## ordered InGa0.5Al0.5O3 in Cm, +1% biaxial strain in the (001) plane
r2SCAN meta-GGA results
hole effective mass m_h* harmonically averaged over directions: 2.412 m_0
strain energy per atom: 1.561 meV/atom
mean in-plane stress (negative in compression): 2.384 GPa

## In5PS4Cl2 in Amm2
DFT (PBE) results
cell volume per atom: 30.1 Å³ per atom

## Cs4MnGe2O7 in P-1
PBE+U results
unit-cell parameter a: 6.838 Å
b-axis lattice constant: 7.608 Å
cell length c: 7.764 Å

## ordered AlP0.5As0.5 in P3m1, -4.5% biaxial strain in the (11-20) plane, other dimensions held
DFT (PBEsol) results
average electron effective mass: 0.33 m_0

## ScBi2AlO6 in R3, +3% biaxial strain in the (0001) plane, other dimensions held
SevenNet-l3i5 (machine-learned potential) results
strain energy per atom: 20.88 meV/atom
mean in-plane stress (negative in compression): 7.968 GPa

## SnWO5 in Cc, at 4 GPa
r2SCAN meta-GGA results
remark: doubtful
average electron effective mass: 1.39 m_0

## PbRuSe4 in Cmmm
DFT-LDA results
theoretical bandgap: 0.00 eV

## GeTi3O8 in C2
DFT (PBEsol) results
average distance from the Ti site to its 4 nearest neighbors: 1.800 Å

## rutile MoO2 in P42/mnm
DFT (PBEsol) results
DOS within ~0.2 eV of E_F: 0.535 states/eV per atom
spin polarization ratio near the Fermi energy: 32.06 %
maximum spin magnetic moment on a single atom: 1.605 Bohr magnetons

## rhombohedral In2O3
DFT (PBEsol) results
remark: doubtful: it includes the strain energy of another functional's geometry
heat of formation: -1.66 eV atom⁻¹
observed: formation enthalpy = -925.92 kJ/mol (α, 298 K)

## LaBiAl2O6 in R32
r2SCAN meta-GGA results
theoretical lowest direct bandgap: 3.281 eV

## ordered K0.5Li0.5HO in C2
GW (G0W0 from PBE) results
theoretical lowest direct bandgap: 5.832 eV

## ordered Al0.75Ga0.25As in P-43m, -1.5% biaxial strain in the (111) plane
HSE06 hybrid DFT results
theoretical lowest direct bandgap: 1.945 eV
observed: unstrained Al0.75Ga0.25As (alloy, F-43m): smallest direct gap = 2.42 eV (300 K, Schottky barrier photoresponse)

## ordered Hf0.5Zr0.5S2 in I-4m2
DFT (PBEsol) results
cell volume per atom: 22.7 Å³ per atom

## fcc Sn
DFT-LDA results
DOS within ~0.2 eV of E_F: 0.515 states/eV per atom
average Fermi velocity: 15.25 10⁵ m/s
elastic tensor component C11: 58.33 GPa
elastic tensor component C12: 59.85 GPa
elastic tensor component C44: 17.79 GPa

## SnSiSe4 in P2
PBE+D3 results
cell volume per atom: 28.9 Å³ per atom

## TaSiC2 in P3m1
PET-OMat-S (machine-learned potential) results
elastic tensor component C44: 38.05 GPa
isotropic Poisson ratio (VRH): 0.323
longitudinal acoustic velocity (polycrystalline average): 6.127 km/s
polycrystalline transverse sound velocity: 3.133 km/s
Debye temperature from elastic wave velocities: 451.8 K

## YGaN2 in R-3m
r2SCAN meta-GGA results
hole effective mass m_h* harmonically averaged over directions: 0.729 m_0

## V2Co3Cu3 in C2/m, -1.5% uniaxial strain along [001]
DFT (PBE) results
DOS within ~0.2 eV of E_F: 0.665 states/eV per atom
strain energy per atom: 1.094 meV/atom
σ_uniaxial (tensile > 0): -2.031 GPa

## AgAsO2 in C2, +0.5% uniaxial strain along [001]
HSE06@PBE results
theoretical bandgap: 3.56 eV

## ordered GeZr0.5Ti0.5O3 in P4/mmm
SevenNet-l3i5 (machine-learned potential) results
remark: without LO-TO splitting
highest-frequency Γ mode without LO–TO splitting: 791 cm⁻¹

## Cs2SnPbCl6 in P4/mmm, +2% biaxial strain in the (001) plane
DFT (PBEsol) results
cell volume per atom: 35.7 Å³ per atom

## In4Sb2STe8 in C2/m
r2SCAN meta-GGA results
remark: doubtful
DOS within ~0.4 eV of E_F: 0.116 states/eV per atom

## ordered Sn2.5Ge0.5C2 in R3m, at 20 GPa
DFT-LDA results
cell volume per atom: 15.0 Å³ per atom